Computed values

formula; symmetry; functional; shortest Pd–Si bond length [Å]; shortest Cu–Cu bond length [Å]
Pd₄Cu₅Si; P1̄, No. 2; r²SCAN; 2.40; 2.51